At the HSE level, an Au-on-Pb substitution (AuPb) in orthorhombic lead zirconium oxide (4h Wyckoff site, 8 O neighbours, mean distance 2.73 Å) shows a distance from the Au atom to its nearest neighbour, Zr (charge -3) of 2.98 Å and a displacement of the Au atom from the lattice site (charge -3) of 0.93 Å.